{"compound": "hafnon (HfSiO4)", "system": "bismuth substitutional on silicon", "method": "DFT-r2SCAN", "d_NN(Bi–O) at q = -2 [angstrom]": 2.14, "magnitude of the Bi displacement from its lattice site for defect charge -2 [angstrom]": 0.81, "d_NN(Bi–O) at q = -3 [angstrom]": 2.18, "magnitude of the Bi displacement from its lattice site for defect charge -3 [angstrom]": 0.81, "d_NN(Bi–O) at q = -4 [angstrom]": 2.28, "magnitude of the Bi displacement from its lattice site for defect charge -4 [angstrom]": 0.85}